Simulation summary

Q: What does HSE06 hybrid DFT give for Ba$_3$PbTe$_4$ in Pm$\bar{3}$m?
A: The calculated E$_{gap}$ is 1.8 eV.

Q: What does r²SCAN+rVV10 give for Ni$_2$SbP in P$\bar{3}$m1?
A: The mass density is 7.24 g cm⁻³, the ΔE vs. competing phases is 96 meV per atom, the E$_{coh}$ is 4.35 eV/atom and the DOS(E$_F$) is 0.41 per eV per atom.

Q: What does r2SCAN meta-GGA give for Ca3LaMnBi5 in C2/m?
A: The E$_f$ is -0.7 eV/atom.

Task: estimate the HSE06 hybrid DFT result for Mg2PN3 in Cmc21.
Answer: calculated lowest direct bandgap 5.78 eV